Calculated properties

Calculations on BaAlSiH (P3m1) (at 300 K) with DFT-r2SCAN yield a lattice contribution to the thermal conductivity along a within one grain of size 100 nm of 7.0 W/(m K), a single-grain lattice thermal conductivity κl (b axis, 100 nm grain) of 7.0 W/(m K) and a lattice thermal conductivity along the c axis within a single 100 nm grain of 3.4 W/(m K).

With r²SCAN+U, we obtain for thulium orthochromite (TmCrO₃) (Pnma) (at a temperature of 300 K) a frequency at which the normalised accumulated lattice thermal conductivity reaches 50% of 63 cm-1 and a frequency at which the normalised accumulated lattice thermal conductivity reaches 90% of 255 cm-1.

With r²SCAN with spin–orbit coupling, we obtain for positive charge carriers (holes) in Ca5 Se1 Te4 (Immm) a thermoelectric power (TEP) at 300 K with doping of 1e+18 per cubic centimetre of 398 μV K⁻¹, a thermoelectric power (TEP) at 300 K with doping of 1e+19 per cubic centimetre of 216 μV K⁻¹, a thermoelectric power (TEP) at 300 K with doping of 1e+20 per cubic centimetre of 95 μV K⁻¹ and a thermoelectric power (TEP) at 300 K with doping of 1e+21 per cubic centimetre of 22 μV K⁻¹.

With DFT-r2SCAN, we obtain for Cu1 Mg1 O4 V1 (Cmcm) a Cu RMS displacement per axis at 298 K of 0.148 Å, a Mg RMS displacement per axis at 298 K of 0.080 Å, a V RMS displacement per axis at 298 K of 0.067 Å and an O RMS displacement per axis at 298 K of 0.086 Å.

With r²SCAN+rVV10, we obtain for Fe1 Rb1 Se2 (C2/c) an E_above_hull of 0.0 meV per atom, a cohesive energy Ec of 3.72 eV/atom and a volumetric mass density of 4.28 g/cc.

With r²SCAN+rVV10, we obtain for Cs4U(SCN)8 (P4/n) (remark: without LO-TO splitting) a highest Γ-point phonon frequency of 2139 cm-1.

Calculations on Li1 Sb1 Sr1 (Pnma) with r²SCAN and r²SCAN+rVV10 yield a static dielectric constant of 16.2.

Calculations on Ag2Ga2Te3S (C2) with r²SCAN+rVV10 and r²SCAN (remark: signs depend on the cell's orientation) yield a piezoelectric strain tensor component d14 of -5.7 pC/N, a piezoelectric strain tensor component d16 of -2.3 pC/N, a piezoelectric strain tensor component d21 of -1.9 pC/N, a piezoelectric strain tensor component d22 of -3.7 pC/N, a piezoelectric strain tensor component d23 of 9.5 pC/N and a piezoelectric strain tensor component d25 of 2.8 pC/N.